## water attack facilitated by H3PO4(aq) on the SiN_x model cluster Si(NH2)2F-NHSiH3 with rupture of the Si–N bond, 3 further explicit waters, etchant at 1 mol/L, associative path
r2SCAN-D4/SMD//B3LYP-D4 results
remark: this method missed its lab check; the change with temperature is unreliable; probably overstates the barrier, as another protonated group would leave first; ωB97M-V's Si-N barriers are far below those from measured etch rates
common logarithm of the transition-state theory (TST) rate per bond per second in 1 molar etchant at 80 °C: -0.9
common logarithm of the transition-state theory (TST) rate per bond per second in 1 molar etchant at 160 °C: 1.7

## aqueous cleavage of the Si-O bond of Si(C3H7)(OH)2-OSiH3 (a cluster model of a low-k film or a silane's monolayer) by OH⁻, 3 further explicit waters, etchant at 1 mol/L, associative path
r2SCAN-D4/SMD//B3LYP-D4 results
remark: this method missed its lab check; the change with temperature is unreliable
common logarithm of the transition-state theory (TST) rate per bond per second in 1 molar etchant at 80 °C: 3.6

## Si–O scission by 2 HF(aq) in the SiF3-OSi(OH)3 cluster representing SiO2, 3 further explicit waters, etchant at 1 mol/L, its parts already together, associative path
PBE0-D3(BJ)/SMD//B3LYP-D4 results
remark: this method missed its lab check; the change with temperature is unreliable
log10 k (Eyring, per bond, k in s⁻¹, 80 °C, 1 M preassociated etchant): 5.0

## the aqueous cleavage of the Si-O bond of SiF3-OSi(CH3)3 (a cluster model of a silylated oxide or low-k film) by HF with H3O⁺, 3 further explicit waters, etchant at 1 mol/L, its parts already together, associative path
LC-ωPBE-D3(BJ)/SMD//B3LYP-D4 results
remark: this method missed its lab check; the change with temperature is unreliable
log10 k (Eyring, per bond, k in s⁻¹, 80 °C, 1 M preassociated etchant): 2.4

## aqueous-phase scission of the Si-O linkage by NH3 in the Si(OSiH3)2(CH3)-OSiH3 cluster representing a low-κ SiCOH dielectric, 3 further explicit waters, etchant at 1 mol/L, associative path
ωB97M-V/C-PCM//B3LYP-D4 results
remark: this method missed its lab check; the change with temperature is unreliable
common logarithm of the transition-state theory (TST) rate per bond per second in 1 molar etchant at 80 °C: -10.1

## aqueous SiH2F-GeH3 + HF reaction (Si–Ge cleavage, SiGe cluster model), 3 further explicit waters, etchant at 1 mol/L, associative path
r2SCAN-D4/SMD//B3LYP-D4 results
remark: this method missed its lab check; the change with temperature is unreliable; ωB97M-V's barriers for Ge and SiGe are far above those from measured etch rates
common logarithm of the transition-state theory (TST) rate per bond per second in 1 molar etchant at 80 °C: 2.1

## the aqueous cleavage of the Si-O bond of Si(OH)F2-OSiH3 (a cluster model of SiO2) by NH2O⁻, 3 further explicit waters, etchant at 1 mol/L, associative path
LC-ωPBE-D3(BJ)/SMD//B3LYP-D4 results
remark: this method missed its lab check; the change with temperature is unreliable
common logarithm of the transition-state theory (TST) rate per bond per second in 1 molar etchant at 80 °C: 2.4

## aqueous cleavage of the Si-Si bond of SiH3-SiH3 (a cluster model of silicon) by water (helped by ethylenediamine), 3 further explicit waters, etchant at 1 mol/L, associative path
PBE0-D3(BJ)/SMD//B3LYP-D4 results
remark: this method missed its lab check; the change with temperature is unreliable
common logarithm of the transition-state theory (TST) rate per bond per second in 1 molar etchant at 80 °C: 1.6

## aqueous-phase Si–H bond breaking induced by the OH⁻ ion in the Si native-oxide model cluster Si(OSiH3)(SiH3)2–H, 3 further explicit waters, etchant at 1 mol/L, associative path
DLPNO-CCSD(T)/CBS//B3LYP-D4 plus ωB97M-V/SMD solvation results
remark: this method missed its lab check; the change with temperature is unreliable; rough, as its top isn't a saddle
common logarithm of the transition-state theory (TST) rate per bond per second in 1 molar etchant at 80 °C: 4.1

## silicon–hydrogen bond cleavage by the HF2⁻ ion in water for silicon modeled as a SiH(SiH3)2-H cluster, no further explicit waters, etchant at 1 mol/L, associative path
r2SCAN-D4/SMD//B3LYP-D4 results
remark: this method missed its lab check; the change with temperature is unreliable; with so few waters the separated reactants lie too high, so the etchant seems too reactive
common logarithm of the transition-state theory (TST) rate per bond per second in 1 molar etchant at 80 °C: 0.3

## Ge-H hydrolysis of GeH(GeH3)2-H by H2O (Ge cluster model, aqueous), 3 further explicit waters, in pure water, direct path with no adduct
r2SCAN-D4/SMD//B3LYP-D4 results
remark: this method missed its lab check; the change with temperature is unreliable; ωB97M-V's barriers for Ge and SiGe are far above those from measured etch rates
log10(k_Eyring/s⁻¹) per bond at 80 °C in pure water: -13.3
log10(k_Eyring/s⁻¹) per bond at 160 °C in pure water: -10.1

## the aqueous cleavage of the Si-C bond of Si(OH)3-CH2NH2 (a cluster model of a low-k film, as made or after a plasma) by water, 3 further explicit waters, in pure water, associative path
LC-ωPBE-D3(BJ)/SMD//B3LYP-D4 results
remark: this method missed its lab check; the change with temperature is unreliable
log10(k_Eyring/s⁻¹) per bond at 80 °C in pure water: -4.9
log10(k_Eyring/s⁻¹) per bond at 160 °C in pure water: -3.2